Calculated properties

When the Cu_i–Sn_Hf complex in baddeleyite-type HfO2 is calculated with DFT-HSE06, the complex binding energy for Fermi level at the host's own trapped hole's level (isolated defects minus complex) is 0.08 eV, the complex binding energy for Fermi level in the middle of the gap (isolated defects minus complex) is 0.09 eV and the complex binding energy for neutral pair from neutral constituents (isolated defects minus complex) is 0.83 eV.

We ran DFT-r2SCAN on the La_Zr–Cl_O complex in monoclinic ZrO2 [P21/c] and found that its complex binding energy for Cl_O^2+ + La_Zr^0 ⇌ (Cl_O-La_Zr)^2+ (isolated defects minus complex) is 0.70 eV, its complex binding energy for Cl_O^+ + La_Zr^- ⇌ (Cl_O-La_Zr)^0 (isolated defects minus complex) is 0.67 eV and its complex binding energy for Cl_O^0 + La_Zr^- ⇌ (Cl_O-La_Zr)^- (isolated defects minus complex) is 0.60 eV.

We ran DFT-HSE06 on the B_Si–As_Si complex in zinc-blende Si0.5Ge0.5 [F-43m] (ordered alloy structure) (remark: As_Si–B_Si(0) can rearrange into a lower defect; B_Si(-1) can rearrange into a lower defect) and found that its complex binding energy for Fermi level at the valence band maximum (isolated defects minus complex) is 0.33 eV, its complex binding energy for Fermi level in the middle of the gap (isolated defects minus complex) is 0.33 eV, its complex binding energy for Fermi level at the conduction band minimum (isolated defects minus complex) is 0.33 eV and its complex binding energy for neutral pair from neutral constituents (isolated defects minus complex) is 1.43 eV.

When the Ti_Si–Ge_Si complex in 4H-SiC [P63mc] is calculated with DFT-r2SCAN, the complex binding energy for Ge_Si^0 + Ti_Si^0 ⇌ (Ge_Si-Ti_Si)^0 (isolated defects minus complex) is -0.02 eV and the complex binding energy for Ge_Si^0 + Ti_Si^- ⇌ (Ge_Si-Ti_Si)^- (isolated defects minus complex) is -0.04 eV.

When the Zn_In–Se_P complex in zinc-blende InP is calculated with DFT-r2SCAN, the complex binding energy for Se_P^+ + Zn_In^- ⇌ (Se_P-Zn_In)^0 (isolated defects minus complex) is 0.44 eV.

We ran DFT-r2SCAN on F on O's site next to S on O's site in β-Ga2O3 [C2/m] and found that its complex binding energy for F_O^+ + S_O^2+ ⇌ (F_O-S_O)^3+ (isolated defects minus complex) is -0.50 eV and its complex binding energy for F_O^+ + S_O^0 ⇌ (F_O-S_O)^+ (isolated defects minus complex) is 0.12 eV.

We ran DFT-HSE06 on the S_P–N_P complex in zinc-blende GaP (remark: the host may rearrange around N_P–S_P(-1)) and found that its complex binding energy for N_P^0 + S_P^+ + 2 e⁻ ⇌ (N_P-S_P)^- (isolated defects minus complex) is 0.71 eV.

When Ag on Zn's site next to S on O's site in wurtzite ZnO [P63mc] is calculated with PBE0, the complex binding energy for Ag_Zn^0 + S_O^0 ⇌ (Ag_Zn-S_O)^0 (isolated defects minus complex) is 0.61 eV and the complex binding energy for Ag_Zn^- + S_O^0 ⇌ (Ag_Zn-S_O)^- (isolated defects minus complex) is 0.17 eV.